According to DD-r²SCANH, Ba2NF [R-3m, rhombohedral] has a calculated min. direct gap of 2.468 eV.
According to hybrid DFT (HSE06), WNi [Cmcm, orthorhombic] has a density of states N(E) averaged over approximately EF ± 0.2 eV of 0.548 states/eV per atom.